Q: What does r2SCAN meta-GGA give for a (110)-cut slab of Ti-Mo-Mn compound Ti<sub>2</sub>MoMn<sub>3</sub> (ca. 8 Å thick, outermost manganese exchanged for iron) (remark: doubtful)?
A: The magnetic moment is 0.42 Bohr magnetons per atom.